First-principles data

According to rev-vdW-DF2, the reaction Rh(acac)3(g) + 69/2 H2O2(g) → Rh(s) + 15 CO2(g) + 45 H2O(g) (acac: acetylacetonate) (remark: this method missed its lab check, putting depositions too far uphill) has a ΔE_rxn (electronic) of -105.66 eV, a reaction free energy ΔG(T = 200 °C, p_i = 1 bar for each gas) of -122.60 eV, a reaction free energy ΔG(T = 300 °C, p_i = 1 bar for each gas) of -125.92 eV and a reaction free energy ΔG(T = 400 °C, p_i = 1 bar for each gas) of -129.17 eV.
At the LAK on r2SCAN geometries level, an O atom (bonded to 1 In and 2 Ga; 3.94 Å from the defect) at an O vacancy (charge 0; the missing O was bonded to 2 In, 1 Ga and 1 Zn; nearest metals In at 1.8 Å, In at 1.9 Å, Ga at 2.2 Å, Zn at 2.5 Å and Ga at 3.6 Å) in a-InGaZnO (In:Ga:Zn = 1:3:2) (remark: such values missed their lab check; a learned potential made the glass) shows a nuclear quadrupole coupling constant C_Q of ¹⁷O of 5.09 MHz.
At the RPBE on r2SCAN geometries level, Pd at the Si position in NiSi (nickel monosilicide) in Pnma, orthorhombic (chemical-potential range limited by precipitation of the pure elements or by vacancies forming spontaneously, without other compounds as competing phases) (remark: not checked against measurements; may not be converged with the cell's size) shows a Pd impurity formation energy in the Ni-rich limit, referenced to bulk Pd of 0.10 eV and a Pd impurity formation energy in the Si-rich limit, referenced to bulk Pd of 1.02 eV.
At the HSE06 on r2SCAN+rVV10 geometries level, layered hexagonal GaN co-doped with 4.17 cat% Ca and 4.17 cat% Zr, held flat (zero pressure, one Ga44Ca2Zr2N48 SQS) (remark: not checked against measurements) shows a ΔE_v relative to wurtzite (anion alignment) of 0.54 eV and a CBM offset from the wurtzite phase with alignment at the anions of -0.02 eV.
At the HSE06 level, vanadium incorporated in place of zirconium in a single 1T-ZrS2 layer in vacuum (remark: one charge is never the lowest in HSE06 (negative U); such values missed their lab check) shows an ε(2+/+) − E_v of 0.27 eV, an E_c − ε(2+/+) of 1.78 eV, a (+2/+1) transition level referenced to vacuum of -6.84 eV, an ε(+/0) − E_v of 0.18 eV, an E_c − ε(+/0) of 1.88 eV and a (+1/0) transition level referenced to vacuum of -6.93 eV.
According to RPBE on rescaled r2SCAN geometries, P in an interstitial position in Cu (copper) in Fm-3m, cubic (p(P2) = 1 bar, compound formation neglected) (remark: not checked against measurements) has a log10 of the phosphorus solubility (atoms per host atom) at 100 °C of -24.0, a log10 of the phosphorus solubility (atoms per host atom) at 400 °C of -15.0 and a log10 of the phosphorus solubility (atoms per host atom) at 800 °C of -10.7.
According to ωB97X-D3(BJ), gaseous NMe2⁻ (singlet, anion of: dimethylaminyl radical) has a minimum C-H bond length of 1.102 Å, a largest bond distance r(C–H) of 1.132 Å and a C-N bond distance of 1.415 Å.
At the PBE0-D3(BJ)//ωB97X-D3(BJ) level, the gas-phase dissociative ionization e⁻ + Ga(MeCp)Me → Ga(MeCp)⁺ + CH3 + 2 e⁻ (remark: not checked against measurements) shows a thermochemical reaction threshold ΔE(0 K) of 8.12 eV.